First-principles data

BiS3Sb, ultrathin sheet | PBEsol | VBM depth below vacuum 5.8 eV
PtSe4Sn, ultrathin sheet | revPBE | VBM depth below vacuum 5.4 eV
GST124, ultrathin sheet, using the SnSb2Te4 cell parameters | RPBE | VBM depth below vacuum 4.8 eV
CrMoO6, ultrathin sheet, ε_biax = +0.5% in plane | LDA+U (remark: doubtful) | VBM depth below vacuum 8.8 eV